Relaxed structures from a DFT study of B on C's site at the perfect 60° dislocation in C (Fd-3m)

They can include metastable forms and reference structures, such as a clean host or a free molecule. Learned potentials proposed many of the starting structures, and made any amorphous part.

The defect in the dipole's cell (BC575, charge -1), relaxed in r2SCAN:
576
Lattice="12.0139 -12.4428 -0.6618 14.2418 12.4428 0.4701 0 0 10.0687" pbc="T T T"
C 15.672 -0.231 -0.067
C 17.026 0.332 -0.081
C 12.977 -10.643 0.024
C 14.506 -10.136 0.042
C 10.179 -2.403 0.029
C 14.496 -2.341 0.019
C 11.556 -1.851 -0.01
C 15.921 -1.789 0.019
C 10.147 -10.099 0.059
C 10.251 -8.56 0.098
C 14.613 -8.585 0.074
C 16.132 -8.089 0.107
C 11.709 -8.049 0.081
C 11.745 -6.506 0.09
C 16.151 -6.506 0.112
C 8.885 -6.009 0.147
C 13.196 -5.985 0.081
C 8.873 -4.508 0.131
C 13.164 -4.431 0.064
C 17.616 -4.367 0.134
C 10.269 -3.95 0.081
C 14.604 -3.9 0.062
C 7.423 -2.121 0.142
C 7.452 -6.492 0.221
C 17.641 -5.975 0.152
C 19.108 -3.779 0.178
C 19.039 -2.151 0.151
C 7.207 -0.682 0.198
C 6.018 -4.045 0.327
B 20.784 -1.67 0.309
C 4.585 -4.473 0.395
C 6.042 -2.589 0.359
C 25.497 -0.263 0.43
C 21.196 -0.09 0.381
C 22.688 0.32 0.437
C 3.33 -1.868 0.522
C 22.934 1.864 0.543
C 3.57 -0.316 0.631
C 0.758 0.253 0.636
C 5.082 0.117 0.695
C 20.217 2.583 0.707
C 20.24 4.038 0.738
C 21.674 4.466 0.671
C 5.439 1.658 0.754
C 18.807 6.484 0.844
C 19.059 0.671 0.867
C 7.203 2.148 0.905
C 18.837 2.111 0.923
C 7.141 3.773 0.883
C 8.643 4.354 0.93
C 17.387 4.499 0.934
C 8.615 5.966 0.912
C 17.374 6.001 0.918
C 10.335 1.779 1.044
C 11.762 2.332 1.046
C 16.081 2.394 1.036
C 11.655 3.89 1.002
C 15.99 3.94 0.984
C 13.096 4.422 1.001
C 13.063 5.976 0.984
C 10.108 6.497 0.952
C 14.514 6.498 0.975
C 14.55 8.041 0.985
C 10.125 8.081 0.958
C 11.643 8.575 0.99
C 16.009 8.552 0.968
C 11.746 10.127 1.023
C 16.112 10.094 1.007
C 13.277 10.633 1.041
C 9.235 -0.342 1.146
C 10.588 0.221 1.131
C 14.703 1.841 1.075
C 13.518 -0.265 1.181
C 17.865 -0.118 1.207
C 14.91 0.281 1.165
C 10.811 -10.629 1.294
C 12.3 -10.117 1.295
C 12.411 -8.57 1.328
C 13.898 -8.058 1.334
C 13.929 -6.502 1.342
C 10.999 -4.454 1.339
C 15.371 -4.409 1.34
C 12.416 -3.918 1.314
C 12.313 -2.363 1.268
C 16.734 -2.281 1.324
C 9.448 -1.921 1.284
C 13.718 -1.825 1.253
C 18.204 -1.674 1.336
C 9.56 -8.035 1.378
C 9.593 -6.515 1.391
C 18.394 -6.505 1.437
C 11.025 -5.993 1.356
C 15.405 -5.982 1.357
C 8.167 -4.051 1.418
C 16.838 -3.857 1.361
C 8.131 -2.584 1.359
C 6.731 -6.004 1.522
C 6.737 -4.529 1.534
C 19.877 -4.317 1.472
C 21.416 -3.825 1.556
C 21.504 -2.264 1.605
C 23.08 -1.783 1.634
C 20.511 0.537 1.589
C 3.891 -3.942 1.691
C 3.96 -2.426 1.74
C 5.364 -2.013 1.703
C 23.325 -0.233 1.68
C 24.842 0.265 1.703
C 22.278 2.415 1.839
C 7.132 -0.623 1.898
C 5.663 -0.498 1.935
C 1.418 -0.276 1.886
C 2.941 0.224 1.911
C 20.848 2.005 1.878
C 22.36 3.933 1.89
C 3.174 1.766 1.961
C 4.77 2.237 2.009
C 4.851 3.812 2.04
C 6.382 4.309 2.108
C 19.525 4.512 2.054
C 19.526 5.99 2.065
C 7.865 6.497 2.145
C 8.039 1.68 2.227
C 18.165 2.49 2.238
C 9.421 3.85 2.219
C 18.111 4.004 2.179
C 10.889 4.401 2.242
C 15.258 4.445 2.243
C 10.854 5.972 2.226
C 15.232 5.985 2.225
C 12.33 6.492 2.24
C 16.663 6.511 2.191
C 12.36 8.049 2.248
C 16.695 8.027 2.204
C 8.342 0.149 2.302
C 12.539 1.815 2.331
C 16.831 1.897 2.306
C 9.521 2.282 2.26
C 13.944 2.354 2.315
C 13.841 3.909 2.268
C 13.848 8.561 2.255
C 13.959 10.109 2.288
C 15.45 10.62 2.29
C 11.35 -0.29 2.424
C 12.739 0.254 2.409
C 17.113 0.352 2.443
C 12.977 -10.642 2.541
C 14.498 -2.338 2.537
C 11.556 -1.852 2.512
C 15.929 -1.786 2.54
C 15.717 -0.23 2.462
C 10.144 -10.102 2.571
C 14.504 -10.135 2.559
C 10.249 -8.56 2.613
C 14.613 -8.583 2.591
C 11.709 -8.05 2.597
C 16.133 -8.088 2.624
C 11.744 -6.506 2.607
C 16.151 -6.504 2.629
C 13.196 -5.985 2.597
C 13.164 -4.431 2.581
C 17.615 -4.362 2.65
C 10.27 -3.952 2.603
C 14.605 -3.899 2.579
C 10.181 -2.405 2.551
C 7.385 -2.043 2.571
C 7.45 -6.498 2.741
C 8.886 -6.015 2.674
C 17.643 -5.973 2.669
C 8.874 -4.516 2.659
C 19.116 -3.78 2.694
C 19.057 -2.152 2.673
C 6.021 -4.026 2.838
C 20.804 -1.674 2.831
C 4.587 -4.464 2.909
C 6.04 -2.552 2.861
C 25.502 -0.262 2.947
C 21.082 -0.126 2.867
C 22.665 0.314 2.936
C 3.338 -1.868 3.046
C 22.921 1.861 3.054
C 3.595 -0.322 3.164
C 5.183 0.118 3.232
C 0.756 0.253 3.153
C 20.219 2.548 3.24
C 21.672 4.457 3.191
C 5.472 1.659 3.276
C 20.237 4.02 3.263
C 7.199 2.142 3.422
C 7.143 3.772 3.403
C 8.643 4.352 3.448
C 17.385 4.508 3.44
C 8.616 5.963 3.43
C 17.373 6.007 3.426
C 18.809 6.491 3.359
C 18.875 2.034 3.528
C 16.079 2.396 3.548
C 11.653 3.888 3.52
C 15.989 3.943 3.496
C 13.095 4.42 3.518
C 13.062 5.975 3.502
C 10.11 6.491 3.473
C 14.515 6.497 3.492
C 14.55 8.041 3.503
C 10.127 8.068 3.478
C 11.647 8.572 3.509
C 16.01 8.552 3.486
C 11.76 10.126 3.541
C 16.115 10.094 3.528
C 10.542 0.22 3.637
C 10.325 1.775 3.559
C 14.703 1.842 3.587
C 11.759 2.328 3.563
C 13.284 10.632 3.561
C 9.147 -0.362 3.654
C 13.52 -0.264 3.69
C 14.91 0.28 3.674
C 10.808 -10.629 3.81
C 12.299 -10.117 3.811
C 12.41 -8.57 3.845
C 12.418 -3.919 3.832
C 12.314 -2.364 3.785
C 16.736 -2.291 3.839
C 9.429 -1.906 3.793
C 13.718 -1.826 3.768
C 17.918 -0.159 3.796
C 13.898 -8.058 3.851
C 9.564 -8.035 3.896
C 9.596 -6.52 3.909
C 13.929 -6.502 3.859
C 11.027 -5.994 3.874
C 15.405 -5.983 3.874
C 11.001 -4.455 3.857
C 15.37 -4.411 3.857
C 8.148 -4.013 3.92
C 16.837 -3.86 3.879
C 8.095 -2.5 3.861
C 18.219 -1.692 3.87
C 18.394 -6.504 3.954
C 6.732 -5.997 4.035
C 6.734 -4.519 4.045
C 19.877 -4.317 3.989
C 21.409 -3.824 4.061
C 21.488 -2.245 4.097
C 23.087 -1.776 4.14
C 3.899 -3.939 4.21
C 5.409 -2.005 4.228
C 23.318 -0.233 4.189
C 24.841 0.267 4.214
C 20.6 0.489 4.164
C 19.13 0.613 4.2
C 3.981 -2.419 4.261
C 1.416 -0.275 4.397
C 2.932 0.225 4.42
C 20.895 2.006 4.398
C 22.299 2.418 4.36
C 22.367 3.935 4.409
C 5.759 -0.532 4.513
C 3.173 1.767 4.472
C 4.772 2.241 4.522
C 4.851 3.814 4.555
C 6.382 4.311 4.625
C 19.521 4.522 4.566
C 19.527 5.997 4.578
C 18.129 2.575 4.74
C 9.419 3.845 4.737
C 18.092 4.042 4.682
C 10.854 5.968 4.743
C 15.234 5.984 4.743
C 7.865 6.496 4.661
C 16.666 6.507 4.709
C 16.7 8.027 4.722
C 8.038 1.657 4.756
C 12.54 1.815 4.846
C 16.811 1.911 4.815
C 9.519 2.273 4.778
C 13.946 2.353 4.831
C 13.843 3.908 4.785
C 10.889 4.397 4.76
C 15.26 4.444 4.76
C 12.33 6.49 4.758
C 12.361 8.047 4.766
C 13.849 8.56 4.772
C 13.961 10.108 4.806
C 15.448 10.62 4.806
C 11.349 -0.291 4.934
C 8.395 0.106 4.891
C 12.741 0.255 4.918
C 11.555 -1.851 5.024
C 15.671 -0.231 4.968
C 17.025 0.331 4.953
C 12.978 -10.643 5.058
C 10.146 -10.103 5.093
C 14.507 -10.136 5.076
C 10.25 -8.561 5.132
C 14.614 -8.584 5.109
C 11.709 -8.05 5.115
C 16.133 -8.089 5.141
C 11.744 -6.507 5.125
C 16.152 -6.505 5.147
C 13.196 -5.985 5.115
C 13.163 -4.432 5.098
C 10.269 -3.95 5.115
C 14.604 -3.9 5.097
C 10.179 -2.403 5.063
C 14.496 -2.342 5.053
C 15.923 -1.789 5.054
C 8.885 -6.01 5.182
C 17.644 -5.974 5.186
C 8.872 -4.508 5.166
C 17.615 -4.362 5.168
C 19.118 -3.783 5.215
C 19.054 -2.158 5.194
C 7.423 -2.121 5.176
C 7.207 -0.682 5.232
C 7.451 -6.492 5.255
C 20.826 -1.668 5.346
C 4.584 -4.472 5.429
C 6.018 -4.045 5.361
C 6.042 -2.589 5.394
C 21.178 -0.124 5.406
C 25.5 -0.262 5.464
C 22.69 0.307 5.469
C 3.331 -1.868 5.557
C 22.929 1.86 5.578
C 3.57 -0.316 5.665
C 5.082 0.117 5.729
C 0.76 0.253 5.67
C 20.218 2.581 5.74
C 21.674 4.465 5.705
C 5.439 1.658 5.788
C 20.241 4.037 5.773
C 19.055 0.672 5.903
C 7.203 2.148 5.939
C 7.141 3.773 5.918
C 8.615 5.964 5.946
C 18.807 6.485 5.879
C 18.837 2.112 5.958
C 11.655 3.888 6.036
C 15.99 3.941 6.019
C 8.643 4.352 5.965
C 13.096 4.421 6.035
C 17.386 4.5 5.968
C 13.063 5.975 6.019
C 17.374 6.001 5.952
C 10.108 6.493 5.987
C 14.515 6.497 6.009
C 14.551 8.041 6.019
C 10.125 8.078 5.992
C 11.646 8.574 6.025
C 16.01 8.552 6.002
C 16.114 10.094 6.041
C 10.335 1.778 6.079
C 14.703 1.841 6.109
C 11.763 2.331 6.08
C 16.08 2.394 6.07
C 11.754 10.127 6.058
C 13.283 10.633 6.076
C 9.235 -0.342 6.18
C 13.518 -0.265 6.215
C 17.865 -0.116 6.243
C 10.588 0.221 6.166
C 14.911 0.281 6.2
C 10.812 -10.629 6.328
C 12.3 -10.117 6.329
C 12.416 -3.919 6.348
C 12.313 -2.363 6.302
C 9.448 -1.921 6.319
C 13.718 -1.826 6.287
C 12.411 -8.57 6.362
C 13.898 -8.058 6.368
C 9.559 -8.036 6.412
C 9.593 -6.516 6.425
C 13.929 -6.501 6.376
C 11.025 -5.993 6.391
C 15.406 -5.982 6.391
C 10.999 -4.454 6.374
C 15.371 -4.408 6.374
C 16.839 -3.856 6.396
C 8.131 -2.584 6.394
C 16.738 -2.283 6.354
C 18.22 -1.669 6.379
C 18.394 -6.505 6.471
C 19.876 -4.32 6.508
C 8.167 -4.051 6.452
C 6.731 -6.003 6.556
C 6.737 -4.529 6.568
C 21.409 -3.826 6.577
C 21.486 -2.248 6.605
C 20.503 0.523 6.623
C 3.891 -3.942 6.726
C 5.364 -2.013 6.737
C 23.089 -1.777 6.661
C 23.328 -0.233 6.715
C 24.844 0.266 6.737
C 3.96 -2.425 6.774
C 7.132 -0.623 6.932
C 1.419 -0.276 6.92
C 2.942 0.224 6.945
C 20.851 1.998 6.906
C 22.278 2.412 6.873
C 22.359 3.932 6.924
C 5.663 -0.498 6.969
C 3.175 1.766 6.995
C 4.771 2.237 7.044
C 4.851 3.813 7.074
C 6.382 4.308 7.143
C 19.524 4.513 7.088
C 19.526 5.991 7.098
C 18.111 4.005 7.213
C 7.865 6.494 7.179
C 16.663 6.511 7.225
C 16.696 8.027 7.238
C 8.342 0.149 7.337
C 8.039 1.68 7.261
C 16.831 1.897 7.34
C 9.521 2.281 7.294
C 13.944 2.354 7.349
C 18.165 2.491 7.273
C 9.421 3.849 7.254
C 13.841 3.909 7.302
C 10.89 4.399 7.275
C 15.258 4.445 7.277
C 10.854 5.969 7.259
C 15.232 5.985 7.26
C 12.331 6.491 7.274
C 12.362 8.048 7.283
C 13.85 8.56 7.288
C 13.962 10.108 7.322
C 15.452 10.62 7.324
C 12.739 0.254 7.444
C 12.54 1.815 7.365
C 11.556 -1.852 7.546
C 11.35 -0.29 7.459
C 15.717 -0.23 7.496
C 17.114 0.352 7.48
C 12.976 -10.642 7.575
C 10.144 -10.102 7.605
C 14.504 -10.135 7.594
C 10.249 -8.56 7.648
C 14.613 -8.583 7.626
C 11.709 -8.05 7.631
C 11.744 -6.506 7.641
C 13.196 -5.985 7.632
C 13.164 -4.431 7.615
C 10.27 -3.952 7.637
C 14.605 -3.899 7.613
C 10.181 -2.405 7.585
C 14.499 -2.338 7.569
C 7.386 -2.043 7.606
C 15.93 -1.787 7.573
C 16.133 -8.088 7.658
C 16.151 -6.505 7.663
C 8.886 -6.015 7.708
C 17.643 -5.973 7.703
C 8.874 -4.516 7.693
C 17.615 -4.362 7.685
C 19.115 -3.781 7.73
C 19.056 -2.152 7.711
C 7.45 -6.498 7.775
C 4.587 -4.464 7.944
C 6.021 -4.026 7.873
C 6.04 -2.552 7.896
C 20.802 -1.675 7.851
C 21.08 -0.126 7.906
C 25.502 -0.263 7.982
C 22.664 0.314 7.971
C 3.338 -1.868 8.08
C 22.922 1.861 8.088
C 3.595 -0.322 8.199
C 0.756 0.253 8.187
C 21.672 4.457 8.224
C 5.183 0.117 8.266
C 5.472 1.659 8.311
C 20.218 2.549 8.27
C 20.237 4.021 8.294
C 7.143 3.772 8.438
C 18.809 6.491 8.393
C 7.199 2.141 8.457
C 15.989 3.943 8.531
C 8.643 4.352 8.482
C 17.385 4.508 8.475
C 8.615 5.963 8.464
C 13.062 5.975 8.536
C 17.373 6.007 8.46
C 10.11 6.491 8.501
C 14.515 6.497 8.527
C 14.55 8.041 8.537
C 10.127 8.069 8.507
C 11.647 8.572 8.541
C 16.01 8.552 8.521
C 10.325 1.775 8.594
C 14.703 1.842 8.621
C 18.874 2.034 8.562
C 11.759 2.328 8.597
C 16.079 2.396 8.583
C 11.653 3.888 8.554
C 13.095 4.42 8.553
C 11.76 10.126 8.574
C 16.115 10.094 8.563
C 13.284 10.632 8.591
C 9.147 -0.362 8.689
C 13.52 -0.264 8.724
C 10.542 0.22 8.671
C 14.91 0.28 8.709
C 10.808 -10.629 8.844
C 12.298 -10.118 8.845
C 12.315 -2.364 8.819
C 9.429 -1.906 8.827
C 13.719 -1.825 8.802
C 17.919 -0.162 8.832
C 12.41 -8.57 8.879
C 13.898 -8.058 8.885
C 9.564 -8.034 8.93
C 9.596 -6.519 8.943
C 13.929 -6.502 8.893
C 11.027 -5.993 8.908
C 15.404 -5.983 8.908
C 11.002 -4.454 8.891
C 15.37 -4.411 8.891
C 12.418 -3.919 8.866
C 16.836 -3.861 8.913
C 8.095 -2.5 8.895
C 16.733 -2.29 8.868
C 18.206 -1.698 8.909
C 18.394 -6.504 8.988
C 19.876 -4.315 9.024
C 8.148 -4.013 8.954
C 6.732 -5.998 9.069
C 6.734 -4.519 9.08
C 21.415 -3.823 9.082
C 21.501 -2.263 9.094
C 3.899 -3.939 9.244
C 23.079 -1.781 9.166
C 23.314 -0.234 9.225
C 24.838 0.266 9.248
C 20.607 0.503 9.205
C 19.134 0.611 9.24
C 3.981 -2.419 9.296
C 5.408 -2.005 9.262
C 1.415 -0.275 9.432
C 20.895 2.012 9.426
C 22.3 2.421 9.394
C 22.368 3.936 9.442
C 5.759 -0.532 9.548
C 2.932 0.224 9.454
C 3.172 1.767 9.506
C 4.771 2.241 9.557
C 4.851 3.814 9.59
C 19.521 4.522 9.6
C 19.527 5.997 9.612
C 18.092 4.042 9.716
C 6.382 4.311 9.659
C 7.865 6.498 9.695
C 16.666 6.507 9.743
C 8.038 1.657 9.79
C 16.812 1.91 9.849
C 9.519 2.273 9.813
C 18.129 2.574 9.774
C 9.419 3.846 9.771
C 13.843 3.909 9.819
C 10.888 4.399 9.794
C 15.26 4.444 9.794
C 10.853 5.971 9.776
C 15.234 5.984 9.778
C 12.33 6.492 9.792
C 12.36 8.048 9.8
C 16.699 8.027 9.756
C 13.848 8.56 9.806
C 13.958 10.108 9.84
C 15.447 10.62 9.84
C 8.395 0.106 9.925
C 12.54 1.815 9.881
C 13.946 2.354 9.865
C 11.349 -0.291 9.968
C 12.741 0.255 9.952
